The Cr(i) defect in ordered InAs0.25P0.75 (P-43m, cubic) (alloy with ordered site occupancies) was studied in r2SCAN+rVV10 (remark: a lower state may be missing), where its unpaired electrons (charge +2) equals 4, its unpaired electrons (charge +1) equals 5, its local moment on the Cr atom (charge +2, in its PAW sphere) equals 3.28 μB and its local moment on the Cr atom (charge +1, in its PAW sphere) equals 3.62 μB.
Within r2SCAN, H on O's site in Cu2O (Pn-3m) is found to have a unpaired electrons (charge +1) of 0.0, a unpaired electrons (charge 0) of 1, a unpaired electrons (charge -1) of 0.0 and a local moment on the H atom (charge 0, in its PAW sphere) of 0.05 μB.
Vanadium replacing gallium in monoclinic gallium sesquioxide (Wyckoff position 4i, 6-fold coordinated by O, average bond length 2.00 Å) was studied in r2SCAN, where its unpaired electrons (charge +2) equals 0.0, its unpaired electrons (charge +1) equals 1, its unpaired electrons (charge 0) equals 2, its local moment on the V atom (charge +1, in its PAW sphere) equals 1.00 μB and its local moment on the V atom (charge 0, in its PAW sphere) equals 1.84 μB.
Within r2SCAN, the W(Zr) defect in zirconium(IV) oxide (Pca2_1, orthorhombic) (remark: the spin is unsure) is found to have a unpaired electrons (charge +2) of 0.0, a unpaired electrons (charge +1) of 1, a unpaired electrons (charge 0) of 2, a unpaired electrons (charge -1) of 3, a unpaired electrons (charge -3) of 1 and a unpaired electrons (charge -4) of 0.0.
Within r2SCAN, interstitial Mn in MgO (Fm-3m) (remark: a lower state may be missing; the guest may have taken a host atom's site) is found to have a unpaired electrons (charge +4) of 3 and a local moment on the Mn atom (charge +4, in its PAW sphere) of 2.77 μB.
P on N's site in wurtzite AlN (P63mc) was studied in r2SCAN, where its unpaired electrons (charge +6) equals 0.0, its unpaired electrons (charge +4) equals 0.0, its unpaired electrons (charge +3) equals 1, its unpaired electrons (charge +1) equals 1 and its unpaired electrons (charge 0) equals 0.0.
The Ta(i) defect in ordered Hf0.5Zr0.5O2 (Cmmm, orthorhombic) was studied in r2SCAN (remark: the spin is unsure; a lower state may be missing), where its unpaired electrons (charge -2) equals 1, its unpaired electrons (charge -3) equals 0.0, its local moment on the Ta atom (charge +2, in its PAW sphere) equals 0.54 μB, its local moment on the Ta atom (charge 0, in its PAW sphere) equals 0.44 μB and its local moment on the Ta atom (charge -2, in its PAW sphere) equals -0.11 μB.
Within r2SCAN, the Zn(Al) defect in aluminium arsenide is found to have a unpaired electrons (charge 0) of 1 and a unpaired electrons (charge -1) of 0.0.